Q: What does G0W0@ωB97X-D3(BJ)//ωB97X-D3(BJ) give for gaseous NiO(OH) (name: hydroxooxonickel) (remark: not checked against measurements)?
A: The binding energy of occupied level 13 counted down from the HOMO, degenerate levels counted once is 13.5 eV, the binding energy of occupied level 14 counted down from the HOMO, degenerate levels counted once is 14.8 eV, the binding energy of occupied level 15 counted down from the HOMO, degenerate levels counted once is 15.3 eV, the binding energy of occupied level 16 counted down from the HOMO, degenerate levels counted once is 15.5 eV, the binding energy of occupied level 17 counted down from the HOMO, degenerate levels counted once is 16.8 eV and the binding energy of occupied level 18 counted down from the HOMO, degenerate levels counted once is 17.3 eV.

Q: What does G0W0@ωB97X-D3(BJ)//ωB97X-D3(BJ) give for gaseous WCl5(OtBu) (name: (tert-butoxo)pentachlorotungsten) (remark: not checked against measurements)?
A: The binding energy of occupied level 13 counted down from the HOMO, degenerate levels counted once is 15.2 eV, the binding energy of occupied level 14 counted down from the HOMO, degenerate levels counted once is 16.5 eV, the binding energy of occupied level 15 counted down from the HOMO, degenerate levels counted once is 17.4 eV, the binding energy of occupied level 16 counted down from the HOMO, degenerate levels counted once is 20.1 eV, the binding energy of occupied level 17 counted down from the HOMO, degenerate levels counted once is 23.4 eV and the binding energy of occupied level 18 counted down from the HOMO, degenerate levels counted once is 24.4 eV.